{"compound": "Al4AsSb3", "space_group": "R3m", "method": "SevenNet-l3i5 (machine-learned potential)", "E_form [eV per atom]": -0.2}